Calculated properties

With PBEsol, we obtain for ordered Hf0.5Zr0.5O2 in C2/m (ordered C2/m structure with 25% unlike-atom pairs) a volume of 14.1 Å³ per atom.
Calculations on Na2MgZnAs2 in P-4m2 (+1% biaxial strain in the (001) plane) with PET-MAD-S 1.6 (machine-learned potential) yield a volume of 21.5 Å³ per atom.